DFT results

rev-vdW-DF2 run on HCN/W(110) adsorption system finished: d(C_ads–W_surf), shortest = 2.20 Å, d(N_ads–W_surf), shortest = 2.01 Å, length of the C–H bond in the adsorbed state = 1.10 Å, length of the C–N bond in the adsorbed state = 1.39 Å